DFT results

SnSi7C8 in P3m1; AM05 (remark: doubtful: it includes the strain energy of another functional's geometry); heat of formation -0.05 eV/atom
HfSSe in P-6m2, no. 187; vdW-DF-cx (remark: doubtful: it includes the strain energy of another functional's geometry); heat of formation -1.33 eV/atom